hybrid DFT (HSE06) predicts that a neutral Ge interstitial in SnGeSi4N8 in I-4 (28-atom cell) has a largest shift of a host atom of 1.240 Å.

hybrid DFT (HSE06) gives In_i⁰ in Rb2ScInBr6 (rubidium scandium indium bromide) in R-3 (supercell size: 30 atoms) a largest shift of a host atom of 1.384 Å.

DFT (r2SCAN) predicts that a neutral Ga vacancy in TaRh2Ga in P4/mmm (32-atom cell) has a largest shift of a host atom of 0.096 Å.

DFT (r2SCAN) predicts that a neutral F interstitial in MgV2O2F6 in C2 (33-atom cell) has a largest shift of a host atom of 0.566 Å.

DFT (r2SCAN) predicts that Pd_i⁰ in YPd2Sn intermetallic in P63/mmc (supercell size: 32 atoms) has a largest shift of a host atom of 0.391 Å.

DFT (r2SCAN) predicts that Ni_i⁰ in RuNi3Si8 (ruthenium nickel silicide) in Fmmm (supercell size: 24 atoms) has a largest shift of a host atom of 0.112 Å.

DFT (r2SCAN) predicts that V_Sb⁰ in filled skutterudite Fe4BaSb12 (supercell size: 34 atoms) (remark: doubtful) has a largest shift of a host atom of 0.179 Å.

DFT (r2SCAN) gives Si_i⁰ in MgRuSi4 (magnesium ruthenium silicide) in Fmmm (supercell size: 24 atoms) a largest shift of a host atom of 1.882 Å.

DFT (r2SCAN) gives O_i⁰ in In2NP in Cm (supercell size: 36 atoms) a largest shift of a host atom of 0.445 Å.

DFT (r2SCAN) predicts that Sb_i⁰ in Zr3Pd4Sb4 (zirconium palladium antimonide) in I-42m (supercell size: 33 atoms) has a largest shift of a host atom of 0.226 Å.

DFT (r2SCAN) predicts that a neutral Si interstitial in SnSi11 in P31m (36-atom cell) has a largest shift of a host atom of 0.069 Å.

DFT (r2SCAN) predicts that a neutral N interstitial in Ta3VN4 in P-6m2 (32-atom cell) has a largest shift of a host atom of 0.571 Å.

DFT (r2SCAN) predicts that a neutral Pt vacancy (site 3 of 4) in Ca2Pt7GaP3 in I-4m2 (26-atom cell) has a largest shift of a host atom of 0.190 Å.

DFT (r2SCAN) gives B_i⁰ in Sc2Co3Al intermetallic in R-3m (supercell size: 24 atoms) a largest shift of a host atom of 0.630 Å.

DFT (r2SCAN) gives a neutral B interstitial in Sr2Pd4As3 in C2 (36-atom cell) a largest shift of a host atom of 0.587 Å.

DFT (r2SCAN) predicts that Mg_i⁰ in Mg14InBi intermetallic in P4/mmm (supercell size: 32 atoms) has a largest shift of a host atom of 1.447 Å.

DFT (r2SCAN) gives H_i⁰ in MgAuIn intermetallic in P-62m (supercell size: 27 atoms) a largest shift of a host atom of 0.105 Å.

DFT (r2SCAN) predicts that N_i⁰ in ZrFe12 intermetallic in Immm (supercell size: 26 atoms) has a largest shift of a host atom of 0.104 Å.

DFT (r2SCAN) predicts that a neutral C interstitial in Hf4Mn in I4/m (25-atom cell) has a largest shift of a host atom of 0.237 Å.

DFT (r2SCAN) predicts that C_i⁰ in Ni4Ag3In3 intermetallic in P-3m1 (supercell size: 30 atoms) has a largest shift of a host atom of 2.529 Å.

DFT (r2SCAN) predicts that v_B⁰ (site 1 of 3) in VW3Cr2B4 (vanadium tungsten chromium boride) in C2 (supercell size: 30 atoms) has a largest shift of a host atom of 0.034 Å.

DFT (r2SCAN) predicts that a neutral Te interstitial in NaZr2AsTe2 in R-3m (24-atom cell) has a largest shift of a host atom of 0.662 Å.

DFT (PBEsol) gives I_Li⁰ in Ni2LiIO6 in R3 (supercell size: 40 atoms) a largest shift of a host atom of 0.707 Å.

DFT (PBEsol) gives a neutral Ca interstitial in Ba3Ca in Fm-3m (32-atom cell) a largest shift of a host atom of 1.549 Å.

DFT (r2SCAN) predicts that a neutral In interstitial in ScIn2AlN4 in P3m1 (32-atom cell) has a largest shift of a host atom of 0.937 Å.

DFT (r2SCAN) gives Cu_i⁰ in In4P2AsSb in Cm (supercell size: 32 atoms) a largest shift of a host atom of 0.167 Å.

DFT (r2SCAN) gives a neutral O vacancy (4-fold site) in SrPtO3 in Cmcm (30-atom cell) a largest shift of a host atom of 0.144 Å.

DFT (r2SCAN) gives a neutral In-on-Nb antisite in Nb2In in I4/mmm (27-atom cell) a largest shift of a host atom of 0.084 Å.

DFT (r2SCAN) gives a neutral Nb-on-Zr antisite (site 1 of 2) in Zr2Ti2NbN5 in R3m (40-atom cell) (remark: doubtful: the cells may differ in a second way, such as a distortion that only some of them made, so their differences needn't come from the stated change) a largest shift of a host atom of 0.143 Å.

DFT (PBEsol) gives V_Se⁰ (next to 1 Be) in BeCdHg6Se8 (beryllium cadmium mercury selenide) in P-42m (supercell size: 32 atoms) a largest shift of a host atom of 0.882 Å.

DFT (r2SCAN) predicts that a neutral C interstitial in Ti2NbCN2 in I4/mmm (30-atom cell) has a largest shift of a host atom of 1.109 Å.

DFT (r2SCAN) gives Sn_i⁰ in SnPb4STe4 in C2/m (supercell size: 30 atoms) a largest shift of a host atom of 0.863 Å.